Calculated properties

Pb₂RbPBr₂ (space group No. 187), Se atom occupying a Br lattice site (Se(Br)), 25% Se doping by r2SCAN meta-GGA (remark: doubtful) → net spin moment of the cell 0.184 μB, largest spin moment on one atom 0.046 μB
Hf₂N₂O (space group No. 12), neutral Hf vacancy (V(Hf)) (next to 4 N and 3 O), calculated in a cell of 30 atoms by r2SCAN meta-GGA → net spin moment of the cell 2 μB, largest spin moment on one atom 0.314 μB
ordered Ga₀.₈Al₀.₂As (space group No. 8), neutral As vacancy (V(As)) (site 3 of 5), calculated in a cell of 30 atoms by DFT (PBE) (remark: doubtful) → net spin moment of the cell 0.370 μB, largest spin moment on one atom 0.087 μB
LiNa₂F₃ (space group No. 164), Mn atom occupying a Li lattice site (Mn(Li)), 1 in every 4 substituted by DFT-LDA (remark: doubtful: the moment doesn't fit the electron count, so bands are partly filled on this k-mesh) → net spin moment of the cell 4.427 μB, largest spin moment on one atom 4.047 μB
PtSnS₃Se (space group No. 6), vanadium atom occupying a Sn lattice site, 1 in every 4 substituted by DFT-LDA → net spin moment of the cell 1.077 μB, largest spin moment on one atom 1.295 μB
TaNbO5 (space group Immm), neutral Ta vacancy, 42-atom cell by DFT (PBE) (remark: doubtful: the moment doesn't fit the electron count, so bands are partly filled on this k-mesh) → net spin moment of the cell 2.4 μB, largest spin moment on one atom 0.599 μB
ordered MoS₁.₂₅Se₀.₇₅ (space group No. 156), Sb atom occupying a S lattice site (Sb(S)) (site 5 of 5), 1 in every 15 substituted by DFT (PBE) (remark: doubtful: the moment doesn't fit the electron count, so bands are partly filled on this k-mesh) → net spin moment of the cell 0.691 μB, largest spin moment on one atom 0.168 μB
NiMnP₂S₆ (space group No. 5), neutral S vacancy (V(S)) (site 2 of 3), calculated in a cell of 30 atoms by rev-vdW-DF2 → net spin moment of the cell 8.999 μB, largest spin moment on one atom 4.054 μB
Ga4AlN5 (space group I-4), C substituting for N (next to 4 Ga), 1 in 15 by PBE+D3(BJ) (remark: doubtful: the moment doesn't fit the electron count, so bands are partly filled on this k-mesh) → net spin moment of the cell 0.777 μB, largest spin moment on one atom 0.096 μB
NaH₂N (space group No. 70), C atom occupying a N lattice site (C(N)), 1 in every 8 substituted by r2SCAN meta-GGA (remark: doubtful: it relaxed to a cell whose proportions differ from the given one's by over 8%) → net spin moment of the cell 1 μB, largest spin moment on one atom 0.411 μB
ordered Mg₀.₄Zn₀.₆O (space group No. 8), Cu atom occupying a Zn lattice site (Cu(Zn)) (site 3 of 3), 1 in every 9 substituted by PBEsol+U → net spin moment of the cell 1 μB, largest spin moment on one atom 0.713 μB
Zr₄S₂Se₃Te₃ (space group No. 156), neutral Se vacancy (V(Se)) (site 3 of 3), calculated in a cell of 48 atoms by r2SCAN+rVV10 (remark: doubtful) → net spin moment of the cell 0.188 μB, largest spin moment on one atom 0.011 μB